Within HSE06 on r2SCAN geometries, an O atom (of a hydroxyl; neighbours Ga at 1.95 Å (which has 5 O), In at 2.28 Å (6 O); H at 0.964 Å; 0.96 Å from the defect) at interstitial H (charge -1; as a hydroxyl; nearest metals Ga at 2.4 Å, Zn at 2.8 Å, In at 2.9 Å, Ga at 3.0 Å and Ga at 3.2 Å) in low-density a-InGaZnO4 model with ρ = 5.24 g·cm⁻³ (remark: such values missed their lab check; a learned potential made the glass; it may ionize in a larger cell; metals trap two of the electrons, and in HSE06 such forms are almost never as stable as charge +1; includes a lasting rearrangement of the glass) is found to have a ¹⁷O quadrupole coupling C_Q (eQV_zz/h) of -7.07 MHz and an electric field gradient asymmetry parameter of 0.82.